Calculated properties

Compound & Symmetry & Case & Method & Remark & Result \\
\hline
amorphous-phase Ga$_{2}$O$_{3}$ & - & O atom (bonded to 3 Ga; 3.66 Å from the defect) at an O vacancy holding two H (charge +2; as one H on metal and a hydroxyl; the missing O was bonded to 3 Ga; nearest metals Ga at 1.7 Å, Ga at 2.1 Å, Ga at 2.9 Å, Ga at 3.3 Å and Ga at 3.4 Å) & r²SCAN & not checked against measurements; a learned potential made the glass; without the cell's charged background, about 0.2 eV higher per unit of positive charge; with the core hole its sign may differ & O 1s XPS binding energy shift (initial-state approximation) referenced to the mean of all O sites in the defect-free film 0.70 eV; initial-state O 1s core-level binding energy shift relative to the same atom in the defect-free structure 0.15 eV \\
monoclinic HfO$_{2}$ & No. 14 & pair made of tantalum substituting for hafnium and calcium substituting for hafnium, charge -2, spin 1/2, about C1 symmetry, nucleus: O with 1 Hf at 1.98 Å, 1 Ta at 1.99 Å and 1 Ca at 2.33 Å, 1.99 Å from the atom with the most spin & HSE & the sign means little, as η is near 1 & ¹⁷O quadrupole coupling constant -1.96 MHz; η 0.92 \\
MgO & No. 225 & sulfur substituting for oxygen, charge +3, spin 1/2, about C1 symmetry, nucleus: O with 6 Mg at 2.10 to 2.17 Å, 2.84 Å from the atom with the most spin & PBEsol on HSE06 geometries & this charge is never the stable one & isotropic ¹⁷O HFCC -6.70 MHz; axial component of the ¹⁷O hyperfine tensor, (A∥ − A$_{iso}$)/2 -14.6 MHz; ¹⁷O quadrupole coupling constant 1.56 MHz; net spin within the atom's Voronoi cell 0.094 electrons \\
(101) face of alpha-cristobalite SiO$_{2}$ carrying 4.9 hydroxyls per square nanometre as single silanols & - & C atom (in C8H23OSb2Si2; bonded to 2 H, O and C) of the adsorbed product of the step O-Sb(OEt)2* + Sb(SiMe3)3 → O-Sb(OEt)(Sb(SiMe3)2)* + SiMe3(OEt) (earlier: Sb(OEt)3 binds at O-H and loses OEt as EtOH), surface coverage 0.61 nm⁻² & HSE06 ΔSCF on r2SCAN+rVV10 geometries & not checked against measurements; the product may have lower forms; less sure, as electrons probably drifted into a level that the hole pulls down & core-level C 1s binding-energy shift (relative to C bonded to 2 H, O and C in gaseous Sb(OEt)3) 0.05 eV \\
Ir(acac)3 adsorbed on Ir(211) precovered with 5.5 NH per nm² & - & 1.82 nm² cell, acac: acetylacetonate & optB88-vdW//rev-vdW-DF2 & the same calculation in rev-vdW-DF2 missed its lab check on clean surfaces; the layer rearranges into a higher form than its reference, and a lower one may exist; the search may have missed a lower arrangement of the layer & E$_{ads}$ (negative if bound) -1.42 eV; ΔE$_{ads}$ relative to the clean surface (positive = weaker adsorption) 1.90 eV \\
a-In–Ga–Zn–O with cation ratio In:Ga:Zn = 2:1:2 & - & O atom (bonded to 3 In and 1 Zn; 2.52 Å from the defect) at interstitial H (charge -1; as H on metal; nearest metals In at 1.8 Å, In at 2.2 Å, Ga at 2.7 Å, Zn at 2.8 Å and Ga at 2.9 Å) & r²SCAN & not checked against measurements; a learned potential made the glass; usually not the lowest form at this charge; without the cell's charged background, about 0.2 eV higher per unit of positive charge; with the core hole its sign may differ & O 1s XPS binding energy shift (initial-state approximation) referenced to the mean of all O sites in the defect-free film -0.23 eV; initial-state O 1s core-level binding energy shift relative to the same atom in the defect-free structure -0.51 eV \\
clean ZrN(100) surface & - & ordered monolayer of the thiol C6H6S (R-SH → RS* + ½ H2, R = phenyl), areal density 3.18 nm⁻², 1-molecule supercell & BEEF-vdW on rev-vdW-DF2 geometries & this kind of calculation missed its lab check; such changes were mostly too negative & work function change upon coating 0.91 eV \\
wurtzite GaN & No. 186 & pair made of the gallium self-interstitial and boron substituting for gallium, ground-state structure at each charge state q & HSE & not checked against measurements & ε(+1/0) − E$_{VBM}$ at ΔV/V = -1.5% (hydrostatic) 3.074 eV; ε(+1/0) − E$_{VBM}$ at ΔV/V = +1.5% (hydrostatic) 3.010 eV; (+1/0) charge transition level above the VBM at -2% biaxial strain in the (001) plane 2.900 eV; ε(+1/0) − E$_{VBM}$ for the lowest-energy orientation under [100] uniaxial stress at -1% strain 3.006 eV; ε(+1/0) − E$_{VBM}$ for the lowest-energy orientation under [100] uniaxial stress at +1% strain 3.034 eV \\